Calculated properties

When the (110) surface of ZnO in P42/mnm (9.8 Å film) is calculated with r²SCAN+D3(BJ), the surface energy σ is 1.31 J m⁻².
When the (11-20) surface plane of CuPt-ordered InAs0.5Sb0.5 (8.9-Å-thick slab) is calculated with DFT-PBE (remark: doubtful: it includes the strain energy of another functional's geometry), the surface energy σ is 0.37 J m⁻².
When the (001) surface plane of CoNiSi2 in P21 (4.4-Å-thick slab) is calculated with PET-OMAD-S (machine-learned potential), the surface energy σ is 1.50 J m⁻².
We ran PET-MAD-S 1.6 (machine-learned potential) on the (11-20) surface plane of LiCdSn in P63/mmc (7.2-Å-thick slab) and found that its surface energy σ is 0.56 J m⁻².